Calculated properties

Crystal	Space group	observed	Theory	Result
orthorhombic ordered CdTe₀.₇₅S₀.₂₅	Pmm2, orthorhombic	-	r2SCAN meta-GGA	band gap's slope at 300 K (by vibrations at a fixed lattice) -0.33 meV/K; band gap's zero point shift (by vibrations at a fixed lattice) -46 meV; band gap's shift at 300 K (by vibrations at a fixed lattice) -127 meV
chalcopyrite Ga2AsP	I-42d	-	r2SCAN meta-GGA	band gap's slope at 300 K (by thermal expansion) -0.13 meV/K; band gap's zero point shift (by thermal expansion) -37 meV; band gap's shift at 300 K (by thermal expansion) -56 meV
monoclinic MnP₄	Cc, monoclinic	-	r2SCAN meta-GGA	band gap's slope at 300 K (by thermal expansion) -0.01 meV/K; band gap's zero point shift (by thermal expansion) -3 meV; band gap's shift at 300 K (by thermal expansion) -4 meV
baddeleyite-type HfO₂	-	-	r2SCAN meta-GGA	band gap's slope at 300 K (by vibrations at a fixed lattice) -0.49 meV/K; band gap's zero point shift (by vibrations at a fixed lattice) -467 meV; band gap's shift at 300 K (by vibrations at a fixed lattice) -541 meV
triclinic Ag₃Cu₃P₂S₈	P1, triclinic	-	r2SCAN meta-GGA	band gap's slope at 300 K (by vibrations at a fixed lattice) -0.24 meV/K; band gap's zero point shift (by vibrations at a fixed lattice) -90 meV; band gap's shift at 300 K (by vibrations at a fixed lattice) -124 meV
CuMg2InS4	I-42m	-	r2SCAN meta-GGA	band gap's slope at 300 K (by vibrations at a fixed lattice) -0.51 meV/K; band gap's zero point shift (by vibrations at a fixed lattice) -123 meV; band gap's shift at 300 K (by vibrations at a fixed lattice) -225 meV
antifluorite Na2Se	Fm-3m	-	r2SCAN meta-GGA	band gap's slope at 300 K -1.03 meV/K; band gap's zero point shift -212 meV; band gap's shift at 300 K -426 meV; band gap's change from 0 to 300 K -214 meV; mean electronic permittivity 3.50
MgZn2O3	Cc	-	r2SCAN meta-GGA	band gap's slope at 300 K (by thermal expansion) -0.03 meV/K; band gap's zero point shift (by thermal expansion) -19 meV; band gap's shift at 300 K (by thermal expansion) -20 meV
hexagonal CaIn₂P₂	P6₃/mmc, hexagonal	-	r2SCAN meta-GGA	band gap's slope at 300 K (by vibrations at a fixed lattice) -0.17 meV/K; band gap's zero point shift (by vibrations at a fixed lattice) -47 meV; band gap's shift at 300 K (by vibrations at a fixed lattice) -80 meV
monoclinic Zn₃V₂O₈	C2/c, monoclinic	-	r2SCAN meta-GGA	band gap's slope at 300 K (by vibrations at a fixed lattice) -0.78 meV/K; band gap's zero point shift (by vibrations at a fixed lattice) -513 meV; band gap's shift at 300 K (by vibrations at a fixed lattice) -651 meV
tetragonal BaSi₂As₂	P4₂mc, tetragonal	-	r2SCAN meta-GGA	band gap's slope at 300 K -0.08 meV/K; band gap's zero point shift -33 meV; band gap's shift at 300 K -42 meV; band gap's change from 0 to 300 K -9 meV; mean electronic permittivity 10.80
greenockite (CdS)	-	-	r2SCAN meta-GGA	band gap's slope at 300 K (by vibrations at a fixed lattice) -0.49 meV/K; band gap's zero point shift (by vibrations at a fixed lattice) -87 meV; band gap's shift at 300 K (by vibrations at a fixed lattice) -197 meV
α-Li₇VN₄	-	-	r2SCAN meta-GGA	band gap's slope at 300 K (by thermal expansion) -0.15 meV/K; band gap's zero point shift (by thermal expansion) -47 meV; band gap's shift at 300 K (by thermal expansion) -73 meV
orthorhombic ordered Mg₀.₅Zn₀.₅Se	Pmc2₁, orthorhombic	-	r2SCAN meta-GGA	band gap's slope at 300 K (by vibrations at a fixed lattice) -0.59 meV/K; band gap's zero point shift (by vibrations at a fixed lattice) -102 meV; band gap's shift at 300 K (by vibrations at a fixed lattice) -232 meV
tetragonal Cu₂HgSiS₄	I4̄2m, tetragonal	-	r2SCAN meta-GGA	band gap's slope at 300 K (by vibrations at a fixed lattice) -0.13 meV/K; band gap's zero point shift (by vibrations at a fixed lattice) -56 meV; band gap's shift at 300 K (by vibrations at a fixed lattice) -77 meV
monoclinic Ba₂MgB₂S₆	C2/m, monoclinic	-	r2SCAN meta-GGA	band gap's slope at 300 K (by vibrations at a fixed lattice) -0.52 meV/K; band gap's zero point shift (by vibrations at a fixed lattice) -206 meV; band gap's shift at 300 K (by vibrations at a fixed lattice) -305 meV
AlSb	F-43m	electronic permittivity 10.24 (zincblende, from refractive index)	r2SCAN meta-GGA	band gap's slope at 300 K -0.36 meV/K; band gap's zero point shift -49 meV; band gap's shift at 300 K -128 meV; band gap's change from 0 to 300 K -79 meV; mean electronic permittivity 10.20
tetragonal ordered GaSb₀.₇₅As₀.₂₅	I4̄2m, tetragonal	-	r2SCAN meta-GGA	band gap's slope at 300 K (by thermal expansion) -0.13 meV/K; band gap's zero point shift (by thermal expansion) -24 meV; band gap's shift at 300 K (by thermal expansion) -47 meV
rhombohedral MgB₉N	R3̄m, rhombohedral	-	r2SCAN meta-GGA	band gap's slope at 300 K (by thermal expansion) 0.02 meV/K; band gap's zero point shift (by thermal expansion) 13 meV; band gap's shift at 300 K (by thermal expansion) 16 meV
AgIn3P2Se2	P-4m2	-	r2SCAN meta-GGA	band gap's slope at 300 K -0.02 meV/K; band gap's zero point shift -45 meV; band gap's shift at 300 K -30 meV; band gap's change from 0 to 300 K 15 meV; mean electronic permittivity 9.10
tetragonal ordered Ge₀.₅Si₀.₅O₂	I4̄, tetragonal	-	r2SCAN meta-GGA	band gap's slope at 300 K -1.43 meV/K; band gap's zero point shift -844 meV; band gap's shift at 300 K -1115 meV; band gap's change from 0 to 300 K -271 meV; mean electronic permittivity 2.40
1T-HfSe2	P-3m1	-	r2SCAN meta-GGA	band gap's slope at 300 K (by vibrations at a fixed lattice) -0.10 meV/K; band gap's zero point shift (by vibrations at a fixed lattice) -54 meV; band gap's shift at 300 K (by vibrations at a fixed lattice) -62 meV
CdAlAsSe	R3m	-	r2SCAN meta-GGA	band gap's slope at 300 K -0.48 meV/K; band gap's zero point shift -85 meV; band gap's shift at 300 K -186 meV; band gap's change from 0 to 300 K -101 meV; mean electronic permittivity 7.40
9R-BaSiO₃	-	-	r2SCAN meta-GGA	band gap's slope at 300 K (by vibrations at a fixed lattice) -0.71 meV/K; band gap's zero point shift (by vibrations at a fixed lattice) -585 meV; band gap's shift at 300 K (by vibrations at a fixed lattice) -685 meV
orthorhombic perovskite CaZrO₃	-	-	r2SCAN meta-GGA	band gap's slope at 300 K (by thermal expansion) -0.06 meV/K; band gap's zero point shift (by thermal expansion) -15 meV; band gap's shift at 300 K (by thermal expansion) -24 meV
6H-SiC	P6₃mc, hexagonal	-	r2SCAN meta-GGA	band gap's slope at 300 K (by thermal expansion) 0.00 meV/K; band gap's zero point shift (by thermal expansion) 0.00 meV; band gap's shift at 300 K (by thermal expansion) 0.00 meV
YInO3	P63cm	-	r2SCAN meta-GGA	band gap's slope at 300 K (by thermal expansion) -0.08 meV/K; band gap's zero point shift (by thermal expansion) -26 meV; band gap's shift at 300 K (by thermal expansion) -38 meV
scheelite-type YVO₄	I4₁/a, tetragonal	-	r2SCAN meta-GGA	band gap's slope at 300 K (by vibrations at a fixed lattice) -0.75 meV/K; band gap's zero point shift (by vibrations at a fixed lattice) -610 meV; band gap's shift at 300 K (by vibrations at a fixed lattice) -722 meV
orthorhombic BaYCuS₃	Cmcm, orthorhombic	-	r2SCAN meta-GGA	band gap's slope at 300 K -0.27 meV/K; band gap's zero point shift -111 meV; band gap's shift at 300 K -159 meV; band gap's change from 0 to 300 K -48 meV; mean electronic permittivity 6.00
AlN	-	electronic permittivity 4.6	r2SCAN meta-GGA	band gap's slope at 300 K -0.54 meV/K; band gap's zero point shift -473 meV; band gap's shift at 300 K -548 meV; band gap's change from 0 to 300 K -75 meV; mean electronic permittivity 4.20
cubic MgTe	F4̄3m, cubic	-	r2SCAN meta-GGA	band gap's slope at 300 K (by vibrations at a fixed lattice) -0.90 meV/K; band gap's zero point shift (by vibrations at a fixed lattice) -114 meV; band gap's shift at 300 K (by vibrations at a fixed lattice) -324 meV
CaSnO3	Cmcm	-	r2SCAN meta-GGA	band gap's slope at 300 K (by vibrations at a fixed lattice) -0.77 meV/K; band gap's zero point shift (by vibrations at a fixed lattice) -504 meV; band gap's shift at 300 K (by vibrations at a fixed lattice) -624 meV